Simulation summary

Q: What does r2SCAN give for RbAsS2 (Cc) ((010)-plane biaxial strain: -1%)?
A: The energy relative to the unstrained cell is 0.864 meV/atom and the mean in-plane stress, positive in tension is -0.441 GPa.